Calculated properties

## SrLi₂Te₂ (space group I4/mmm, #139)
DFT-r2SCAN results
density: 4.400 g/cm³
mean distance to the nearest neighbour: 2.930 Å
lattice constant a: 4.299 Å
lattice constant c: 14.57 Å
mean distance from the Li site to its 8 nearest neighbours: 2.903 Å

## Hf₂N₂Se (space group P-3m1, #164)
PET-OMat-S (machine-learned potential) results
formation energy: -1.7 eV per atom

## CaScGa (space group P6₃/mmc, #194)
PET-OMat-S (machine-learned potential) results
remark: without LO-TO splitting
highest zone-center phonon: 252 cm⁻¹

## Ga₃AlN₄ (space group P3m1, #156), +2.4% biaxial strain parallel to (0001)
DFT-PBEsol results
energy relative to the unstrained cell: 16.31 meV/atom
mean in-plane stress, positive in tension: 9.501 GPa

## NaAlSe₂ (space group C2/c, #15)
PET-OMat-S+D3(BJ) (machine-learned potential) results
remark: doubtful: it relaxed to a cell whose proportions differ from the given one's by over 8%; without LO-TO splitting
highest zone-center phonon: 410 cm⁻¹

## Hf₂CS MAX phase (space group P6₃/mmc, #194)
SevenNet-0 (machine-learned potential) results
formation energy: -1.4 eV per atom

## Ti₅Ir₃ (space group P4/mmm, #123)
HISS results
density of states within about 0.2 eV of the Fermi level: 0.203 states/eV per atom

## Li₂TlGaSe₄ (space group I-4, #82)
PET-OMAD-S+D3(BJ) (machine-learned potential) results
lowest optical phonon at the zone centre (negative if imaginary): 48.85 cm⁻¹

## A15 V₃Au, -1.2% biaxial strain parallel to (001)
DFT-r2SCAN results
lowest optical phonon at the zone centre (negative if imaginary): 76.87 cm⁻¹

## AgTaO₃ (space group C2/m, #12), +1.6% equibiaxial strain in (010), other strain components zero
DFT-r2SCAN results
remark: without LO-TO splitting
highest zone-center phonon: 906 cm⁻¹

## KNaHOCl (space group Pm)
DFT-r2SCAN results
volume: 18 Å³ per atom

## BaAuGa3 (space group I4mm)
DFT-PBEsol results
volume: 22 Å³ per atom